Computed values

half-monolayer threefold-hollow O on W(110) in a 2×1 arrangement versus amorphous SiO2 with 4.1 surface OH per nm², initial uptake of bis(cyclopentadienyl)ruthenium with no inhibitor, precursor supplied at 10 Pa
functional: transition-state theory on optB88-vdW//r2SCAN+rVV10 (no better than guessing on published processes)
remark: r2SCAN+rVV10 missed its lab check on sticking probabilities; first steps on ideal surfaces, not a film's selectivity; one patch of a glass that a learned potential made; the limits are for a further step that takes 1 s or no time; the slab has a lower form; this approach missed its lab check on selectivity; uptake on O-covered W may be too high
lower limit of the log₁₀ uptake-rate ratio, O-covered W to SiO2, at 150 °C: 11.0
upper limit of the log₁₀ uptake-rate ratio, O-covered W to SiO2, at 150 °C: 12.1